[r²SCAN with HSE06 band edges] TiSi2/CdSe(10-10) interface (remark: this method failed a lab check: a barrier's change between two contacts on one III–V crystal; this method failed a lab check: a barrier's change between two nitrides or other such compounds on Si or Ge): φBn = -0.08 eV, φBp = 1.49 eV